DFT results

According to DFT-r2SCAN, cubic SnCu₆Sb [Fm-3m] has an average DOS within approximately ±0.2 eV of the Fermi level of 0.258 states/eV per atom.
According to DFT-PBEsol, In2GaSb3 [P3m1] has an average DOS within approximately ±0.2 eV of the Fermi level of 0.043 states/eV per atom, an isotropic shear modulus μ (Hill approximation) of 22.68 GPa, a VRH Young's modulus of 58.26 GPa, a single-crystal elastic constant C11 of 78.11 GPa, a single-crystal elastic constant C12 of 29.55 GPa and a single-crystal elastic constant C13 of 25.76 GPa.
According to r2SCAN+rVV10, monoclinic Nb₂TaN [C2/m] has an average DOS within approximately ±0.2 eV of the Fermi level of 0.495 states/eV per atom and an average band velocity magnitude at EF of 4.230 10⁵ m/s.
At the DFT-HSE06 level, NbNi2 [Immm] shows an average DOS within approximately ±0.2 eV of the Fermi level of 0.490 states/eV per atom and an average band velocity magnitude at EF of 5.563 10⁵ m/s.
According to DFT-PBEsol, BaOsO3 [Pm-3m] (at 12 GPa) has an average DOS within approximately ±0.2 eV of the Fermi level of 0.771 states/eV per atom.
According to MS2, NbIrIn [P-62m] has an average DOS within approximately ±0.2 eV of the Fermi level of 0.406 states/eV per atom.
At the DFT (LDA) level, tetragonal AlZr₂Cd [P4/mmm] shows an average DOS within approximately ±0.2 eV of the Fermi level of 0.748 states/eV per atom, an average band velocity magnitude at EF of 3.493 10⁵ m/s, an isotropic shear modulus μ (Hill approximation) of 46.50 GPa, a VRH Young's modulus of 122.5 GPa, a single-crystal elastic constant C11 of 142.3 GPa and a single-crystal elastic constant C12 of 97.66 GPa.
According to DFT-r2SCAN, Ti2Nb2Ru [R-3m] has an average DOS within approximately ±0.2 eV of the Fermi level of 1.097 states/eV per atom.
At the SCAN level, WC-type WN (shear strain of +0.75% between the [0001] and [1-100] directions) shows an average DOS within approximately ±0.2 eV of the Fermi level of 0.478 states/eV per atom, an average band velocity magnitude at EF of 7.558 10⁵ m/s, a strain energy Es of 0.276 meV atom⁻¹ and a σ_shear of 1.008 GPa.
According to r2SCAN+rVV10, In2O [P63mc] (on the lattice of Sc2O) has an average DOS within approximately ±0.2 eV of the Fermi level of 0.291 states/eV per atom.
According to LAK, orthorhombic NiSr₂P [Amm2] has an average DOS within approximately ±0.2 eV of the Fermi level of 0.707 states/eV per atom and an average band velocity magnitude at EF of 2.342 10⁵ m/s.
According to DFT-HSE06, rhombohedral Ge₃C [R3m] (-2.25% axial strain along [11-20] at fixed cross-section) has an average DOS within approximately ±0.2 eV of the Fermi level of 0.087 states/eV per atom.